[r²SCAN+D3(BJ)] TaW5Li4 in Cmmm (remark: doubtful: the cell and its end members may not have kept one structure): energy of mixing from Ta3Li2 and W3Li2 in the I4/mmm structure = 42.29 meV/atom